Computed values

bare W(110) surface, HfCl4 adsorbed on a full inhibitor layer of benzotriazole (bound by benzotriazole → C6H5N3*; 2.0 per nm²), less one molecule per cell,, in-plane cell area 1.48 nm² by optB88-vdW//r2SCAN+rVV10 (remark: not checked against measurements) -> energy change on adsorption of the intact molecule (negative if bound) -2.90 eV
amorphous Si28B6P4O75 (BPSG, 3 B : 2 P : 14 Si), reaction P-O + NH3 → P-NH2 + H-O of one molecule with one P-O bond, reaction at P in 4-fold O coordination, cleaving a representative 1.58 Å bond to O that links 1 B and 1 P at an angle of 140° by transition-state theory on r2SCAN+rVV10 (remark: not checked against measurements; the glass is a bond-switching model; other bonds change too; rough, as the saddle's unstable mode wasn't resolved; no tunnelling or back reaction) -> reaction rate per bond at 400 °C in equilibrium with a gas reservoir at 1 bar (log10 of the value in s⁻¹) -8.9, reaction rate per bond at 900 °C in equilibrium with a gas reservoir at 1 bar (log10 of the value in s⁻¹) -3.3
HCHO on Si-terminated C54-TiSi2(111) by detailed balance with unit sticking on RPBE//rev-vdW-DF2 (remark: the same calculation in rev-vdW-DF2 missed its lab check on binding energies) -> base-10 logarithm of the desorption rate constant in s⁻¹ at 200 °C 9.7, base-10 logarithm of the desorption rate constant in s⁻¹ at 300 °C 11.0, base-10 logarithm of the desorption rate constant in s⁻¹ at 400 °C 11.9
otherwise clean silicon (001)-(2×1) surface, reaction BH2* → BH* + H* (decomposition of an adsorbed fragment; the group's H moves to a surface Si atom that is three or more bonds from its site, and its B atom bonds to a surface Ge atom that is bonded to its site) at the two atoms of one dimer (Ge-BH2 and Ge-H), in-plane supercell area 2.36 nm² by transition-state theory on r2SCAN+rVV10 (remark: this method missed its lab check on barriers; a state with two lone dangling bonds may have a lower, spin-polarized form; the surface rearranged as it relaxed) -> log10 of the rate constant in s⁻¹ at 400 °C 2.3, log10 of the rate constant in s⁻¹ at 600 °C 4.7, log10 of the rate constant in s⁻¹ at 800 °C 6.3, log10 of the rate constant in s⁻¹ at 1000 °C 7.4
CH3NH2 adsorbed on the Hf/N-terminated HfN(100) surface by r2SCAN+rVV10//rev-vdW-DF2 (remark: the same calculation in rev-vdW-DF2 missed its lab check on binding energies; the program warned about an electronic state) -> Gibbs free energy change on adsorption (harmonic) at 200 °C and 10 Pa -0.11 eV, Gibbs free energy change on adsorption (harmonic) at 300 °C and 10 Pa 0.13 eV, Gibbs free energy change on adsorption (harmonic) at 400 °C and 10 Pa 0.37 eV
the gas-phase dissociative ionization e⁻ + HOCH2CH2OH → HOCHCH2OH⁺ + H + 2 e⁻, parent molecule: ethylene glycol by ωB97M-V//ωB97X-D3(BJ) -> thermochemical threshold at 0 K 10.53 eV
interstitial fluorine just below the silicon-terminated (111) surface of CoSi2, F adlayer at 4.0 at./nm² (2 at./cell), most weakly held atom buried at its energetically preferred site no more than 2.58 Å down, rest of the layer still on the surface by rev-vdW-DF2 (remark: metastable, as a structure with a displaced host atom lies lower) -> height h of F above the top atoms of the bare surface -2.30 Å, d_min(F–Si) 1.73 Å, d_min(F–Co) 1.94 Å, distance between F and its nearest F neighbour in the adsorbed layer 5.31 Å, net Bader charge of F -0.90 e
a-Al2O3 with a surface OH coverage of 7.2 per nm², reaction C4H11O3Si* + H* → Si(nBu)(OH)3 at a full inhibitor layer of butyltrihydroxysilane (bound by Si(nBu)(OH)3 + OH* → SiC4H11O3* + H2O; 3.6 per nm²), in-plane cell area 1.11 nm² by transition-state theory on rev-vdW-DF2//r2SCAN+rVV10 (remark: r2SCAN+rVV10 missed its lab check on layers' densities and losses; one patch of a glass that a learned potential made; the slab has a lower form; with estimated vibrations) -> Arrhenius activation energy E_a,f of the forward step, T = 250 °C 0.85 eV, log10[k₊ (s⁻¹)] for the forward reaction at 250 °C 4.7, log10(k_−1/s⁻¹) for the reverse step at 250 °C 12.4, k_B T² d ln k_des/dT for the gaseous product at 250 °C 1.81 eV, log10 of the desorption rate constant of the gaseous product in s⁻¹ at 250 °C 2.3
monoclinic ZrO2 [No. 14], Cl_O-Vac_Zr associate, charge -3, on the O site with 3 Zr at 2.05 to 2.16 Å, atom: Zr with 6 O at 2.06 to 2.26 Å and 1 Cl at 2.59 Å, 2.6 Å from the defect by HSE06 ΔSCF on r2SCAN geometries (remark: such values missed their lab check, which had only other elements) -> E_B(Zr 3d) − E_B(Zr 3d, perfect crystal) -0.47 eV
the gas-phase oxidative addition PtCl2(CO)2 + H2 → PtH2Cl2(CO)2 by transition-state theory with Eckart tunneling on PW6B95-D3(BJ)//ωB97X-D3(BJ) (remark: the same calculation in ωB97M-V missed its lab check on rates; may be far slower at low pressure) -> common logarithm of the high-pressure limiting rate coefficient in cm³ molecule⁻¹ s⁻¹ at 100 °C -31.7, common logarithm of the high-pressure limiting rate coefficient in cm³ molecule⁻¹ s⁻¹ at 200 °C -27.5, common logarithm of the high-pressure limiting rate coefficient in cm³ molecule⁻¹ s⁻¹ at 300 °C -24.7, common logarithm of the high-pressure limiting rate coefficient in cm³ molecule⁻¹ s⁻¹ at 400 °C -22.7
free pair of neutral carbon and oxygen atoms, most stable electronic state found, E = 0 for the dissociated atoms by scalar-relativistic MP2 (remark: not checked against measurements) -> interaction potential at an internuclear distance of 0.05 Å 9977.2 eV, interaction potential at an internuclear distance of 0.07 Å 6395.1 eV, interaction potential at an internuclear distance of 0.1 Å 3845.1 eV, interaction potential at an internuclear distance of 0.125 Å 2714.2 eV, interaction potential at an internuclear distance of 0.15 Å 1994.5 eV, interaction potential at an internuclear distance of 0.2 Å 1168.4 eV
the gas-phase dissociative electron attachment e⁻ + Si(OH)3(OMe) → Si(OH)3 + OCH3⁻ by ωB97M-V//ωB97X-D3(BJ) (remark: not checked against measurements) -> thermochemical threshold at 0 K 3.86 eV
gas-phase DEA pathway from AlH(NH2) to the fragment anion NH2⁻ and its neutral counterpart AlH by PBE0-D3(BJ)//ωB97X-D3(BJ) (remark: not checked against measurements) -> thermochemical threshold at 0 K 2.58 eV
bare Pt(111) surface, reaction MoO2Cl2 → MoO2Cl* + Cl* at a full inhibitor layer of (dimethylamino)trimethylsilane (bound by SiMe3(NMe2) → SiC5H14N* + ½ H2; 1.8 per nm²), at a gas pressure of 10 Pa, in a 1.67 nm² simulation cell by transition-state theory on r2SCAN+rVV10 (remark: not checked against measurements; with estimated vibrations) -> log10(k_−1/s⁻¹) for the reverse step at 400 °C 11.7, log10 of the forward turnover frequency in s⁻¹ at 400 °C, neglecting the reverse reaction 4.2
abstraction reaction WBr5 + CH3 → WBr4 + CH3Br in the gas phase by PBE0-D3(BJ)//ωB97X-D3(BJ) (remark: the same calculation in ωB97M-V missed its lab check on transition metals' reaction enthalpies; strong spin-orbit coupling is left out) -> ΔH of reaction at 298 K -109.0 kJ mol⁻¹
a-In-Zn-O (cation ratio In:Zn = 5:1), O atom (bonded to 4 In and 1 Zn at 2.12 to 2.41 Å), quenched, defect-free, sample ID 1 by r²SCAN (remark: such values missed their lab check; a learned potential made the glass; the sign means little, as η is near 1) -> electric quadrupole coupling constant C_Q of the O-17 nucleus -1.27 MHz, electric field gradient asymmetry parameter 0.94
gas-phase dissociation SiH2(SMe)⁺ → SiH2 + SMe⁺ by ωB97M-V//ωB97X-D3(BJ) (remark: not checked against measurements) -> dissociation energy at 0 K 4.94 eV
a free-standing (101) film of 12 cation layers cut from polar orthorhombic (Pca21) HfO2, polar axis c, with 3 H2O taken up on each face and 1 × (H⁺ taken off on the positive face and H⁺ added on the negative face) per 36 Å² cell by r2SCAN+rVV10 (remark: not checked against measurements) -> mean bond length in cation plane 1 from the P+ surface 2.091 Å, mean bond length in cation plane 2 from the P+ surface 2.153 Å, mean bond length in cation plane 3 from the P+ surface 2.129 Å, mean bond length in cation plane 4 from the P+ surface 2.130 Å, mean bond length in cation plane 5 from the P+ surface 2.131 Å, mean bond length in cation plane 6 from the P+ surface 2.131 Å
gaseous Sc(SiMe3)Cl2, name: dichloro(trimethylsilyl)scandium by ωB97M-V//ωB97X-D3(BJ) -> RMS radius of the vertically ionized orbital 1.9 Å
β-Si3N4(0001) with 6.0 Si-H and 6.0 NH per nm², etch step (*N)2(*NH)SiH + HF(g) + H2O(g) → (*N)2(*NH)SiF + H2(g) + H2O(g) (HF replacing H, with H2O as the proton's relay), 1.50 nm² cell by ωB97M-V//r2SCAN+rVV10 with a CCSD(T) cluster correction (remark: r2SCAN+rVV10 missed its lab check on barriers) -> E(TS) − E(adsorbed state) 1.89 eV, transition-state energy relative to the separated reactants 1.02 eV, energy barrier of the back reaction from the adsorbed products 2.96 eV
4H-SiC, B_Si-Vac_C associate, 4H polytype, charge 0, spin 1/2, on the hexagonal site of C and the quasi-cubic site of Si, about Cs symmetry, nucleus: C with 4 Si at 1.87 to 1.88 Å, 1.88 Å from the atom with the most spin by PBEsol on HSE06 geometries -> ¹³C Fermi contact term a 9.26 MHz, b(¹³C) (where A∥ = a + 2b) 3.41 MHz, Voronoi spin population of the atom 0.038 electrons
gaseous InH2(NMe2), name: (dimethylamido)dihydridoindium by r2SCAN-D4//ωB97X-D3(BJ) (remark: not checked against measurements) -> IP_vert 7.70 eV, adiabatic ionization energy 7.21 eV, electron affinity (adiabatic) 0.57 eV, anion vertical detachment energy 1.19 eV
adsorbate-free anatase TiO2(101), ordered monolayer of the amine C12H27N (R-NH2 → RNH2*, R = dodecyl), surface density 5.17 molecules per nm², 2 in each cell by rev-vdW-DF2 (remark: not checked against measurements) -> reaction energy per molecule relative to the uncoated surface and gas-phase molecules (negative = favorable) -2.01 eV, area-normalized reaction energy with respect to the uncoated substrate and the vapor (negative values favorable) -10.4 eV/nm²
reaction Ni(CH2CHCH2)(Cp)* → Ni(CH2CHCH2)* + (Cp)* on Al/Ni-terminated NiAl(110) precovered with 2.1 CH2CHCH2 per nm², slab cell with a surface area of 0.94 nm² by optB88-vdW//rev-vdW-DF2 (remark: the same calculation in rev-vdW-DF2 missed its lab check on clean surfaces' barriers; a lower path may have been missed; DFT didn't follow the whole path) -> E_TS − E_IS, with the adsorbed reactant as initial state 1.08 eV, transition-state energy relative to the gas-phase reactant 0.19 eV
WSi2 [No. 139], vacancy-mediated migration of platinum, substitutional on the Si site, paired with V_Si by optB86b-vdW on r2SCAN geometries (remark: not checked against measurements; activation energies built on it missed their lab check) -> barrier to migration parallel to the (001) plane 0.52 eV, E_m (3D), upper bound 2.36 eV, peak energy of the highest impurity–vacancy exchange step, measured from the most strongly bound impurity–vacancy pair 0.31 eV
amorphous In-Ga-Zn-O (In:Ga:Zn = 1:3:2), In atom (neighbours O at 2.08, 2.13, 2.18, 2.20 and 2.22 Å; nearest metal Zn at 3.04 Å; 3.1 Å from the defect) at interstitial H (charge 0; as H on metal; nearest metals In at 2.2 Å, Ga at 2.7 Å, Ga at 2.9 Å, Zn at 3.0 Å and Zn at 3.0 Å) by LAK on r2SCAN geometries (remark: a learned potential made the glass; the isotropic part lacks core polarization; this form is never the stable one in HSE06) -> A_iso(¹¹⁵In) -24.9 MHz, principal hyperfine parameter A_ii of ¹¹⁵In (smallest in magnitude) -24.2 MHz, ¹¹⁵In hyperfine coupling tensor principal component (intermediate in magnitude) -24.5 MHz, strongest principal hyperfine coupling to the indium-115 nucleus -25.9 MHz
amorphous In-Zn oxide (In:Zn = 1:5), Zn atom (bonded to 4 O; 3.62 Å from the defect) at an O vacancy holding one H (charge -1; as H on metal; the missing O was bonded to 3 In; nearest metals In at 2.1 Å, In at 2.1 Å, In at 2.3 Å, In at 3.5 Å and Zn at 3.5 Å) by LAK on r2SCAN geometries (remark: such values missed their lab check; a learned potential made the glass; it may ionize in a larger cell; metals trap two of the electrons, and in HSE06 such forms are almost never as stable as charge +1) -> C_Q(⁶⁷Zn) -15.8 MHz
pristine Ru(0001), C atom (in C2H6N; bonded to 3 H and N; one of 2 alike) of reacted Ta(NMe2)5 (split into C8H24N4Ta (on Ru) and C2H6N (on Ru)), surface concentration Γ = 0.99 nm⁻² by r2SCAN ΔSCF on r2SCAN+rVV10 geometries (remark: not checked against measurements; other products may be lower) -> C 1s core-level shift (CLS) referenced to C bonded to 3 H and N in a free Ta(NMe2)5 molecule, with the adsorbate-free substrate's work function added -0.19 eV, initial-state part of the C 1s shift (relative to C bonded to 3 H and N in gaseous Ta(NMe2)5, after adding the adsorbate-free surface's work function) 2.24 eV, final-state (screening) part of the C 1s shift (relative to C bonded to 3 H and N in gaseous Ta(NMe2)5, after adding the adsorbate-free surface's work function) -2.43 eV
Mo(110)-(2×1) with 0.5 ML of O in threefold hollow sites, C atom (bonded to H and 2 N) of intact adsorbed imidazole, surface concentration Γ = 0.89 nm⁻² by PBEsol ΔSCF on r2SCAN+rVV10 geometries (remark: not checked against measurements; at best metastable, as a reacted form is lower) -> core-level C 1s binding-energy shift (relative to C bonded to H and 2 N in gaseous imidazole, after adding the adsorbate-free surface's work function) -0.55 eV
Pt_5 cluster on the clean MgO(100) surface, prior to any reaction with the substrate by PBEsol (remark: the same calculation in r2SCAN+rVV10 missed its lab check; the flat form may be barely stable, or a saddle) -> energy of the heaped or upright form less the flat-lying form -2.38 eV
gaseous LuI2, name: lutetium diiodide by PBE0-D3(BJ)//ωB97X-D3(BJ) (remark: not checked against measurements) -> IP_vert 6.89 eV, adiabatic ionization energy 6.78 eV, electron affinity (adiabatic) 1.80 eV
O-deficient site (V_O) with 2 F added, close to the a-Al2O3/a-In3GaZn2O8 interface, 0.4 Å into the a-Al2O3 from interface 2 by HSE06 (remark: one site in one model) -> net spin magnetic moment in charge state 0 0.00 μ_B